- a-SiO2/a-InGaZnO4 interface with a nearby oxygen vacancy, depth in a-InGaZnO4 = 1.2 Å, relative to interface 2: DFT (r2SCAN) (remark: one site in one model; the glass itself may hold the carrier; includes a wider rearrangement of the stack; a lower structure may be missing; the same calculation in HSE06 missed its lab check) (+2/0) charge transition level above the VBM of amorphous InGaZnO4 1.31 eV
- an O vacancy with added N near the interface of amorphous Al2O3 on amorphous InGaZnO4, 2.4 Å into the amorphous InGaZnO4 from interface 1: TASK (remark: one site in one model; the glass itself may hold the carrier; includes a wider rearrangement of the stack; the same calculation in HSE06 missed its lab check) (+1/-1) charge transition level above the VBM of amorphous InGaZnO4 0.69 eV